{"compound": "solid Al2Cu2(OiPr)10", "system": "molecular solid, space group P21/c, 2 f.u. per primitive cell, ordered approximation to the disordered crystal", "method": "rev-vdW-DF2", "average length of the Al–O bonds [Å]": 1.771, "average length of the Cu–O bonds [Å]": 1.958, "mean bridged Cu-Cu distance [Å]": 2.963, "smallest intermolecular O–H separation [Å]": 2.44, "shortest nonbonded H...H distance between molecules [Å]": 2.20, "smallest intermolecular C–H separation [Å]": 2.87}
{"compound": "amorphous multicomponent oxide with In, Ga and Zn cations in a mole ratio of 2:3:1", "system": "In atom (bonded to 5 O; 3.41 Å from the defect) at an O vacancy holding one H (charge +1; as H on metal; the missing O was bonded to 2 In and 2 Ga; nearest metals Ga at 1.9 Å, Ga at 2.4 Å, In at 2.4 Å, In at 2.8 Å and In at 3.4 Å)", "method": "LAK on r²SCAN geometries", "remark": "such values missed their lab check, which had only other elements; a learned potential made the glass", "nuclear quadrupole interaction constant C_Q(¹¹⁵In) [MHz]": 298}
{"compound": "Cu(100) (clean surface)", "system": "ordered monolayer of the carboxylic acid C8H8O2 (R-COOH → RCOO* + ½ H2, R = benzyl), 3.94 × 10¹⁴ molecules/cm², 2 per cell", "method": "rev-vdW-DF2", "remark": "not checked against measurements", "reaction energy per molecule relative to the uncoated surface and gas-phase molecules (negative = favorable) [eV]": -1.37, "energy change per unit area on reaction of the gas with the uncoated surface (negative if energy is released) [eV/nm²]": -5.4, "substrate work function before coating [eV]": 4.82}
{"compound": "monoclinic HfO2", "space_group": "P21/c", "system": "Nb on Hf's site next to interstitial F, charge 0, atom: F with 3 Hf at 2.14 to 2.46 Å and 6 O at 2.26 to 2.57 Å, part of the defect", "method": "PBEsol ΔSCF on r²SCAN geometries", "remark": "such values missed their lab check, which had only other elements", "F 1s XPS chemical shift vs. F on the O site (q = +1) [eV]": -1.90}
{"compound": "clean Si0.25Ge0.75(001)-2×1", "system": "gain peak (mostly the Si-H stretch of SiH bonded to two Ge and Si) in the infrared difference spectrum (after less before, reacting groups only, field normal to the surface, 20 cm-1 line width) of the step BH3(g) → BH2* + H* (at the two atoms of one dimer (bare Si and bare Si)), 2.5 nm² cell", "method": "r²SCAN+rVV10", "remark": "not checked against measurements; the product may have lower forms", "height-matched single-line IR intensity gained per simulation cell [km/mol]": 8.3}
{"compound": "niobium nitride", "space_group": "P-6m2, #187", "system": "bound Cl–vacancy pair, with the vacancy on the N site,, Cl coordinated by 6 Nb and 8 N, vacancy formation energy included, Cl from HCl releasing H2, removed N referenced to elemental N", "method": "r²SCAN+rVV10 on rescaled r²SCAN geometries", "remark": "not checked against measurements", "solution energy E_sol excluding zero-point energy [eV]": 5.32, "ΔE_sol (with r2SCAN ZPE correction) [eV]": 5.35}
{"compound": "C_Si defect near the polar-face SiO2/4H-SiC interface", "system": "1.3 Å into the amorphous SiO2 from interface 2, the C face, (000-1), of 4H-SiC against SiO2, at a site bonded to 4 O, Fermi level at the VBM of 4H-SiC, against graphite and Si", "method": "HISS", "remark": "one site in one model; not checked against measurements", "E^f (q = +2) [eV]": 6.26, "E^f (q = +1) [eV]": 6.61, "E^f (q = 0) [eV]": 6.73}
{"compound": "2H-tungsten disulfide", "space_group": "P63/mmc, #194", "system": "C substitutional on S (C_S), 2H polytype, at the measured lattice, charge -2, C3v symmetry, local vibrational mode: the 2nd highest of 3", "method": "PBEsol", "mode frequency (harmonic) [cm-1]": 609}